DFT results

Q: What does r2SCAN give for Cd<sub>4</sub>S<sub>3</sub>Se (Pm) (remark: without LO-TO splitting)?
A: The top zone-centre optical mode is 291 cm-1.

Task: estimate the PBE result for Na<sub>2</sub>Zn (I4/mcm) (remark: doubtful; without LO-TO splitting).
Answer: top zone-centre optical mode 153 cm-1

Q: What does PBE give for MoO<sub>6</sub>W (P4mm) (at 4.5 GPa) (remark: without LO-TO splitting)?
A: The top zone-centre optical mode is 1016 cm-1.

Q: What does PET-OMAD-S (machine-learned potential) give for InGaAsSb (Pmm2) (+0.75% biaxial strain in the (001) plane) (remark: without LO-TO splitting)?
A: The top zone-centre optical mode is 217 cm-1.

Q: What does PBE give for CaF<sub>4</sub>Mn (I4/mcm) (+2.4% biaxial strain in the (001) plane) (remark: without LO-TO splitting)?
A: The top zone-centre optical mode is 421 cm-1.

Task: estimate the PET-OMat-S (machine-learned potential) result for Mo<sub>3</sub>PdPt<sub>2</sub>Si<sub>3</sub> (P3m1) (remark: without LO-TO splitting).
Answer: top zone-centre optical mode 342 cm-1

Q: What does PET-MAD-S 1.6 (machine-learned potential) give for AsGa<sub>4</sub>P<sub>3</sub> (Pmm2) (remark: without LO-TO splitting)?
A: The top zone-centre optical mode is 365 cm-1.

Task: estimate the PET-MAD-S 1.6 (machine-learned potential) result for Au<sub>4</sub>Li (R-3m) (remark: without LO-TO splitting).
Answer: top zone-centre optical mode 408 cm-1